DFT results

Compound & Space group & Functional & Result \\
\hline
In$_{5}$GaBi & #123 & r2SCAN & In 5s partial density of states at the Fermi level per eV per In atom 0.14; In 5p partial density of states at the Fermi level per eV per In atom 0.31; Ga 4s partial density of states at the Fermi level per eV per Ga atom 0.078; Ga 4p partial density of states at the Fermi level per eV per Ga atom 0.37; Bi 6s partial density of states at the Fermi level per eV per Bi atom 0.044; Bi 6p partial density of states at the Fermi level per eV per Bi atom 0.60 \\
Ca$_{4}$MgTa$_{3}$N$_{8}$ & #166 & r2SCAN & Ca 3d partial density of states at the Fermi level per eV per Ca atom 0.13; Ta 5d partial density of states at the Fermi level per eV per Ta atom 0.35; N 2p partial density of states at the Fermi level per eV per N atom 0.054 \\
Sr2Sc2Bi2S & I4/mmm & r2SCAN+rVV10 & Sr 4d partial density of states at the Fermi level per eV per Sr atom 0.67; Sc 3d partial density of states at the Fermi level per eV per Sc atom 1.39; Bi 6s partial density of states at the Fermi level per eV per Bi atom 0.013; Bi 6p partial density of states at the Fermi level per eV per Bi atom 0.090; S 3p partial density of states at the Fermi level per eV per S atom 0.059 \\
ScZrPdIn & P4mm & r2SCAN & Sc 3d partial density of states at the Fermi level per eV per Sc atom 0.65; Zr 4d partial density of states at the Fermi level per eV per Zr atom 1.39; Pd 4d partial density of states at the Fermi level per eV per Pd atom 0.25; In 5s partial density of states at the Fermi level per eV per In atom 0.026; In 5p partial density of states at the Fermi level per eV per In atom 0.21 \\
ScZrCr4 & I-4m2 & r2SCAN & Sc 3d partial density of states at the Fermi level per eV per Sc atom 1.25; Zr 4d partial density of states at the Fermi level per eV per Zr atom 1.35; Cr 3d partial density of states at the Fermi level per eV per Cr atom 0.74 \\
AuTi$_{4}$S$_{8}$ & #216 & r2SCAN & Au 5d partial density of states at the Fermi level per eV per Au atom 0.063; Ti 3d partial density of states at the Fermi level per eV per Ti atom 1.33; S 3p partial density of states at the Fermi level per eV per S atom 0.098 \\
Hf$_{3}$Co$_{8}$Au & #156 & r2SCAN & Hf 5d partial density of states at the Fermi level per eV per Hf atom 0.63; Co 3d partial density of states at the Fermi level per eV per Co atom 1.11; Au 5d partial density of states at the Fermi level per eV per Au atom 0.11 \\
Sc$_{2}$CuAgSn$_{2}$ & #156 & r2SCAN & Sc 3d partial density of states at the Fermi level per eV per Sc atom 0.32; Cu 3d partial density of states at the Fermi level per eV per Cu atom 0.038; Ag 4d partial density of states at the Fermi level per eV per Ag atom 0.028; Sn 5s partial density of states at the Fermi level per eV per Sn atom 0.003; Sn 5p partial density of states at the Fermi level per eV per Sn atom 0.069 \\
Hf$_{3}$Pt$_{12}$Cu & #123 & r2SCAN & Hf 5d partial density of states at the Fermi level per eV per Hf atom 0.19; Pt 5d partial density of states at the Fermi level per eV per Pt atom 0.55; Cu 3d partial density of states at the Fermi level per eV per Cu atom 0.49 \\
IrPdSn$_{2}$ & #26 & r2SCAN & Ir 5d partial density of states at the Fermi level per eV per Ir atom 0.25; Pd 4d partial density of states at the Fermi level per eV per Pd atom 0.13; Sn 5s partial density of states at the Fermi level per eV per Sn atom 0.051; Sn 5p partial density of states at the Fermi level per eV per Sn atom 0.24 \\
IrSn & #191 & r2SCAN & Ir 5d partial density of states at the Fermi level per eV per Ir atom 0.24; Sn 5s partial density of states at the Fermi level per eV per Sn atom 0.027; Sn 5p partial density of states at the Fermi level per eV per Sn atom 0.22 \\
ZrTiCo$_{4}$ & #216 & r2SCAN & Zr 4d partial density of states at the Fermi level per eV per Zr atom 0.56; Ti 3d partial density of states at the Fermi level per eV per Ti atom 0.74; Co 3d partial density of states at the Fermi level per eV per Co atom 0.46 \\